According to PET-OMat-S (machine-learned potential), the point defect Ga_Sb× (site 1 of 5) in Ga3 In2 Sb5 in R3m (supercell size: 30 atoms, reference: pure elements) has an energy of formation of 1.00 eV. At the PBE level, Re1 Ti1 in Cmmm shows a formation energy per atom of -0.30 eV/atom. At the WC level, the point defect V_Zn× in Mg1 Se2 Zn1 in P3m1 (periodic cell with 36 atoms) shows a net spin magnetization integrated over the cell of 1.997 μB and a highest spin magnetic moment among all atomic sites of 0.370 μB. According to LDA, the point defect S_As in Al2 As1 P1 in P4̄m2 (substituted fraction x = 1/8) has a length of lattice vector a of 3.884 Å, a unit-cell edge length c of 5.550 Å, an avg. dopant–NN distance (4 neighbors) of 2.418 Å and a ΔV_atom/V_atom of -1.229 %. At the PBE level, the (0001) face of titanium in P6/mmm (thickness t = 10.4 Å) shows an E_surf of 2.46 J/m². When Ti (P63/mmc) is measured, the mean surface energy is 1.7 J/m². At the PBE0@PBE level, the (010) face of As2 Cd1 Rb1 Y1 in Cmc2₁ (thickness t = 7.5 Å) shows an ionisation energy of 4.09 eV. According to PBEsol, a neutral In-on-La antisite in LaIn2N3 in P-3m1 (24-atom cell) has a computed occupied-unoccupied gap of 0.000 eV. According to PW91, a (100) thin film of aluminum antimonide (thickness t ≈ 14 Å) has a work function φ of 4.11 eV. At the PET-OMat-S (machine-learned potential) level, the point defect V_S× (next to 4 Pb and 2 Sn) in Pb1 S2 Sn1 in P1̄ (supercell size: 32 atoms, reference: pure elements) shows an energy of formation of 1.93 eV. According to MACE-MPA-0 (machine-learned potential), the (112̄0) face of Au1 Cu1 Sn2 in P6̄m2 (thickness t = 6.5 Å) has an E_surf of 0.61 J/m². According to r2SCAN, the (010) face of Mo1 P3 Ta1 W1 in Amm2 (thickness t = 4.9 Å) (remark: doubtful: it includes the strain energy of another functional's geometry) has an E_surf of 2.40 J/m². According to PBE, the (111) face of Au1 Ga2 in Fm3̄m (thickness t = 14.3 Å) has a work function φ of 4.20 eV. According to PBE, molybdenum diphosphide in C2/m has a density of states within about 0.2 eV of the Fermi energy of 0.227 states/eV per atom. According to PBE+D3(BJ), a sheet of WMoSe4 in Cm (1 layer) has a cleavage energy of 0.57 J/m². At the PBEsol level, the (110) face of Co2 Cu1 Pt1 in Pmmm (thickness t = 6.3 Å) shows an E_surf of 2.00 J/m². At the r2SCAN level, B2 C2 Ca1 in I4/mcm (remark: doubtful: it includes the strain energy of another functional's geometry) shows a formation energy per atom of -0.47 eV/atom. According to r2SCAN, the (101̄0) face of hexagonal indium nitride (thickness t = 9.2 Å) has a mean nearest-neighbour distance of 2.099 Å, a vertical distance between the film's topmost and bottommost nuclei of 7.177 Å and a shortest interatomic contact of 2.045 Å. At the PBEsol level, the point defect Pb_Se× in Pb2 S1 Se1 in R3̄m (supercell size: 52 atoms, reference: pure elements) (remark: doubtful) shows an energy of formation of 2.91 eV. At the PET-OMat-S (machine-learned potential) level, Pd1 Pt1 Sr1 in Imma shows a formation energy per atom of -0.76 eV/atom. At the PBE level, GdY2Fe9 in R3m shows a computed energy band gap of 0.00 eV. According to PBEsol, the (101̄0) face of hexagonal InGaO₃ in P6₃/mmc (thickness t = 8.6 Å) has an ionisation energy of 6.17 eV. At the AM05 level, a neutral In vacancy in delafossite CuInO2 in R-3m (28-atom cell, from the pure elements) (remark: doubtful: it includes the strain energy of another functional's geometry) shows an energy of formation of 5.35 eV. At the PBE+D3(BJ) level, Ga substituting for Pt (next to 3 Se and 3 Te) in a sheet of Pt2SSe2Te (1 in 8) shows a length of lattice vector a of 3.752 Å, a thickness excluding van der Waals radii of 7.804 Å, an avg. dopant–NN distance (6 neighbors) of 2.685 Å and a relative variation of the area per atom of -0.985 %. At the PBEsol level, the (010) face of Ga2 In1 P3 in Imm2 (thickness t = 17.7 Å) shows an EA of 4.48 eV.